First-principles data

SnCs₂BrClI₄ (I4mm, No. 107)
functional: HSE03
computed band gap: 1.1 eV

Sb2GaAs3 (P3m1)
functional: HSEsol
computed band gap: 0.0 eV

GeBrI, two-dimensional (2D) nanosheet, biaxially strained in plane by +0.5%
functional: HSE06@PBE
computed band gap: 3.0 eV

CSi2 (P3m1)
functional: LAK
computed band gap: 0.0 eV